Simulation summary

crystal & system & functional & remark & result \\
\hline
amorphous oxide of Ga and Zn in the atomic ratio 5:1 & Ga atom (bonded to 4 O at 1.84 to 1.96 Å), pristine structure from quench run 4 & r2SCAN & such values missed their lab check; a learned potential made the glass & ⁷¹Ga QCC (C_Q) 30.9 MHz; asymmetry parameter η of the electric field gradient tensor 0.54 \\
amorphous InGaZnO_x (In/Ga/Zn molar ratio 3/1/1) & O atom (bonded to 3 In at 2.08 to 2.13 Å) (the higher in coupling of 2 such), pristine structure from quench run 8 & HSE06 on r2SCAN geometries & such values missed their lab check; a learned potential made the glass & oxygen-17 quadrupolar coupling C_Q 5.78 MHz \\
zinc-blende BN & beryllium-vacancy pair (Be(B)–Vac(N)), ground-state configuration in each charge state & DD-r2SCAN & not checked against measurements & lowest eigenvalue of the elastic dipole tensor in charge state +1, with the Fermi level at the VBM (positive for lattice expansion) 3.1 eV; middle principal elastic dipole moment at charge +1, Fermi level at VBM (sign convention: positive expands the crystal) 11.5 eV; largest principal elastic dipole component, q = +1, Fermi level referenced to and set at the VBM (positive sign for lattice dilation) 11.5 eV \\
amorphous InGaZnO4 generated with a cooling rate of 3 K/ps & O atom (bonded to 1 In, 1 Ga and 1 Zn; 3.51 Å from the defect) at interstitial H (charge -1; as a hydroxyl; nearest metals Zn at 2.5 Å, In at 2.5 Å, Zn at 2.5 Å, In at 2.6 Å and Zn at 2.6 Å) & r2SCAN & not checked against measurements; a learned potential made the glass; it may ionize in a larger cell; metals trap two of the electrons, and in HSE06 such forms are almost never as stable as charge +1; includes a lasting rearrangement of the glass; without the cell's charged background, about 0.2 eV higher per unit of positive charge; with the core hole its sign may differ & O 1s binding energy shift in the initial-state approximation, relative to the O mean in the pristine film -0.52 eV; initial-state chemical shift of the O 1s XPS binding energy from the same atom's defect-free value -0.44 eV \\
amorphous oxide of In and Ga in the atomic ratio 2:1 & O atom (bonded to 1 In and 2 Ga; 3.56 Å from the defect) at interstitial H (charge +1; as a hydroxyl; nearest metals In at 2.5 Å, In at 2.6 Å, In at 2.7 Å, In at 2.7 Å and Ga at 3.2 Å) & r2SCAN & not checked against measurements; a learned potential made the glass; without the cell's charged background, about 0.2 eV higher per unit of positive charge; with the core hole its sign may differ & O 1s binding energy shift in the initial-state approximation, relative to the O mean in the pristine film 0.25 eV; initial-state chemical shift of the O 1s XPS binding energy from the same atom's defect-free value 0.17 eV \\
Ga vacancy near the Al2O3/In0.5Ga0.5As(110) interface & interface 1, upper (110) surface of In0.5Ga0.5As adjoining Al2O3: site 1.0 Å within In0.5Ga0.5As, bonded to 3 As + 1 O & HSE06 & one site in one model; one charge is only metastable; the defect moves or rebonds away from this site; includes a wider rearrangement of the stack; not converged with the cell's size; this method missed its lab check; includes rebonding & mass-weighted atomic displacement on charge capture or emission, ΔQ (+1/0) 38.3 amu^½ Å \\
amorphous InGaZnO_x (In/Ga/Zn molar ratio 10/1/1) & O atom (bonded to 3 In; 3.73 Å from the defect) at an O vacancy (charge +2; the missing O was bonded to 4 In; nearest metals In at 2.1 Å, In at 2.4 Å, In at 2.4 Å, In at 2.7 Å and In at 3.6 Å) & LAK on r2SCAN geometries & such values missed their lab check; a learned potential made the glass & oxygen-17 quadrupolar coupling C_Q 5.16 MHz \\
amorphous oxide of Ga and Zn in the atomic ratio 1:2 & Zn atom (bonded to 4 O; 3.84 Å from the defect) at an O vacancy holding one H (charge -1; as H on metal; the missing O was bonded to 1 Ga and 3 Zn; nearest metals Zn at 1.8 Å, Zn at 1.9 Å, Zn at 1.9 Å, Ga at 2.3 Å and Zn at 3.2 Å) & r2SCAN & not checked against measurements; a learned potential made the glass; metals trap two of the electrons, and in HSE06 such forms are almost never as stable as charge +1; without the cell's charged background, about 0.2 eV higher per unit of positive charge; with the core hole its sign may differ & Zn 1s binding energy shift in the initial-state approximation, relative to the Zn mean in the pristine film -0.13 eV; initial-state chemical shift of the Zn 1s XPS binding energy from the same atom's defect-free value -0.01 eV \\